Simulation summary

According to r2SCAN, Al in P-62m has an average Bader volume of Al of 16.2 Å3. According to r²SCAN+rVV10, MnTeS in P3m1, no. 156 has an average Bader volume of Mn of 10.7 Å3, an average Bader volume of Te of 30.4 Å3 and an average Bader volume of S of 24.5 Å3. At the r2SCAN level, La3Au2Ga9 in Immm, no. 71 shows an average Bader volume of La of 22.3 Å3, an average Bader volume of Au of 24.3 Å3 and an average Bader volume of Ga of 19.1 Å3. At the r2SCAN level, HfTi2Te in Pnma, no. 62 shows an average Bader volume of Hf of 19.1 Å3, an average Bader volume of Ti of 15.2 Å3 and an average Bader volume of Te of 29.1 Å3. At the r2SCAN level, Mg5Al in P1, no. 1 shows an average Bader volume of Mg of 12.8 Å3 and an average Bader volume of Al of 43.5 Å3. At the r2SCAN level, Pb2Cm2O7 in Fd-3m shows an average Bader volume of Pb of 14.3 Å3, an average Bader volume of Cm of 17.3 Å3 and an average Bader volume of O of 13.8 Å3. At the r2SCAN level, TiNbP in Pnma, no. 62 shows an average Bader volume of Ti of 10.3 Å3, an average Bader volume of Nb of 15.9 Å3 and an average Bader volume of P of 18.8 Å3. At the r2SCAN level, VMo2Ir3 in Pmmm shows an average Bader volume of V of 9.4 Å3, an average Bader volume of Mo of 12.6 Å3 and an average Bader volume of Ir of 17.3 Å3. According to r2SCAN, Zr2Ni9Ge in P4/mmm, no. 123 has an average Bader volume of Zr of 11.9 Å3, an average Bader volume of Ni of 12.2 Å3 and an average Bader volume of Ge of 12.7 Å3. At the r2SCAN level, CuZrF6 in P-1 shows an average Bader volume of Cu of 8.8 Å3, an average Bader volume of Zr of 9.9 Å3 and an average Bader volume of F of 15.6 Å3. According to r2SCAN, Ca3Ni2Sn3 in Cmcm has an average Bader volume of Ca of 14.8 Å3, an average Bader volume of Ni of 21.0 Å3 and an average Bader volume of Sn of 33.2 Å3. According to r²SCAN+rVV10, LaMgInBi3 in P21/m, no. 11 has an average Bader volume of La of 25.3 Å3, an average Bader volume of Mg of 8.2 Å3, an average Bader volume of In of 26.5 Å3 and an average Bader volume of Bi of 42.0 Å3.